γ-Ca₂SiO₄ / r2SCAN / F_vib(50 K) 77 meV atom⁻¹ / F_vib(100 K) 76 meV atom⁻¹ / F_vib(200 K) 69 meV atom⁻¹ / F_vib(298 K) 55 meV atom⁻¹ / F_vib(600 K) -22 meV atom⁻¹ / F_vib(1000 K) -179 meV atom⁻¹
yttrium indium selenide YInSe₂ (R3m, No. 160) / r2SCAN+rVV10 / F_vib(50 K) 18 meV atom⁻¹ / F_vib(100 K) 11 meV atom⁻¹ / F_vib(200 K) -19 meV atom⁻¹ / F_vib(298 K) -61 meV atom⁻¹ / F_vib(600 K) -233 meV atom⁻¹ / F_vib(1000 K) -521 meV atom⁻¹
hexagonal Li₂O₂ (P6₃/mmc, No. 194) / r2SCAN / F_vib(50 K) 75 meV atom⁻¹ / F_vib(100 K) 75 meV atom⁻¹ / F_vib(200 K) 69 meV atom⁻¹ / F_vib(298 K) 58 meV atom⁻¹ / F_vib(600 K) -13 meV atom⁻¹ / F_vib(1000 K) -161 meV atom⁻¹
silver palladium fluoride AgPdF₆ (P1̄, No. 2) / r2SCAN / F_vib(50 K) 52 meV atom⁻¹ / F_vib(100 K) 49 meV atom⁻¹ / F_vib(200 K) 36 meV atom⁻¹ / F_vib(298 K) 13 meV atom⁻¹ / F_vib(600 K) -94 meV atom⁻¹ / F_vib(1000 K) -293 meV atom⁻¹
antiperovskite Gd₃AlC / r2SCAN / F_vib(50 K) 31 meV atom⁻¹ / F_vib(100 K) 25 meV atom⁻¹ / F_vib(200 K) 2 meV atom⁻¹ / F_vib(298 K) -31 meV atom⁻¹ / F_vib(600 K) -175 meV atom⁻¹ / F_vib(1000 K) -426 meV atom⁻¹
BaBOF3 (P21/c) / r2SCAN / F_vib(50 K) 76 meV atom⁻¹ / F_vib(100 K) 74 meV atom⁻¹ / F_vib(200 K) 62 meV atom⁻¹ / F_vib(298 K) 44 meV atom⁻¹ / F_vib(600 K) -48 meV atom⁻¹ / F_vib(1000 K) -224 meV atom⁻¹
strontium bismuth vanadium oxide SrBiVO₅ (P1̄, No. 2) / r2SCAN / F_vib(50 K) 62 meV atom⁻¹ / F_vib(100 K) 59 meV atom⁻¹ / F_vib(200 K) 46 meV atom⁻¹ / F_vib(298 K) 25 meV atom⁻¹ / F_vib(600 K) -75 meV atom⁻¹ / F_vib(1000 K) -265 meV atom⁻¹
RuC₄O₄F₆ (P1̄, No. 2) / r2SCAN+rVV10 / F_vib(50 K) 108 meV atom⁻¹ / F_vib(100 K) 105 meV atom⁻¹ / F_vib(200 K) 95 meV atom⁻¹ / F_vib(298 K) 80 meV atom⁻¹ / F_vib(600 K) 3 meV atom⁻¹ / F_vib(1000 K) -148 meV atom⁻¹
C₁₀H₁₄B₂Cl₄MnN₂O₄ (P1̄, No. 2) / r2SCAN+rVV10 / F_vib(50 K) 192 meV atom⁻¹ / F_vib(100 K) 190 meV atom⁻¹ / F_vib(200 K) 183 meV atom⁻¹ / F_vib(298 K) 172 meV atom⁻¹ / F_vib(600 K) 115 meV atom⁻¹ / F_vib(1000 K) 2 meV atom⁻¹
Sr₂Cu₃O₄Cl₂ (I4/mmm, No. 139) / r2SCAN / F_vib(50 K) 46 meV atom⁻¹ / F_vib(100 K) 43 meV atom⁻¹ / F_vib(200 K) 28 meV atom⁻¹ / F_vib(298 K) 4 meV atom⁻¹ / F_vib(600 K) -111 meV atom⁻¹ / F_vib(1000 K) -320 meV atom⁻¹
indium aluminum arsenide InAl₂As₃ (Cc, No. 9) / r2SCAN+rVV10 / F_vib(50 K) 38 meV atom⁻¹ / F_vib(100 K) 35 meV atom⁻¹ / F_vib(200 K) 18 meV atom⁻¹ / F_vib(298 K) -9 meV atom⁻¹ / F_vib(600 K) -132 meV atom⁻¹ / F_vib(1000 K) -355 meV atom⁻¹
Ga(SO₄)F (P1̄, No. 2) / r2SCAN / F_vib(50 K) 91 meV atom⁻¹ / F_vib(100 K) 90 meV atom⁻¹ / F_vib(200 K) 83 meV atom⁻¹ / F_vib(298 K) 69 meV atom⁻¹ / F_vib(600 K) -5 meV atom⁻¹ / F_vib(1000 K) -153 meV atom⁻¹
LiMnO(AsO₄) (P1̄, No. 2) / r2SCAN+U / F_vib(50 K) 78 meV atom⁻¹ / F_vib(100 K) 78 meV atom⁻¹ / F_vib(200 K) 71 meV atom⁻¹ / F_vib(298 K) 58 meV atom⁻¹ / F_vib(600 K) -15 meV atom⁻¹ / F_vib(1000 K) -165 meV atom⁻¹
barium magnesium vanadium oxide BaMg₂V₂O₈ (I4₁/acd, No. 142) / r2SCAN / F_vib(50 K) 73 meV atom⁻¹ / F_vib(100 K) 72 meV atom⁻¹ / F_vib(200 K) 63 meV atom⁻¹ / F_vib(298 K) 48 meV atom⁻¹ / F_vib(600 K) -34 meV atom⁻¹ / F_vib(1000 K) -198 meV atom⁻¹
CuAlTeS (Cc, No. 9) / r2SCAN / F_vib(50 K) 37 meV atom⁻¹ / F_vib(100 K) 33 meV atom⁻¹ / F_vib(200 K) 14 meV atom⁻¹ / F_vib(298 K) -14 meV atom⁻¹ / F_vib(600 K) -143 meV atom⁻¹ / F_vib(1000 K) -372 meV atom⁻¹
barium manganese sulfide Ba₃MnS₅ (I4/mcm, No. 140) / r2SCAN+rVV10 / F_vib(50 K) 29 meV atom⁻¹ / F_vib(100 K) 24 meV atom⁻¹ / F_vib(200 K) 2 meV atom⁻¹ / F_vib(298 K) -32 meV atom⁻¹ / F_vib(600 K) -177 meV atom⁻¹ / F_vib(1000 K) -429 meV atom⁻¹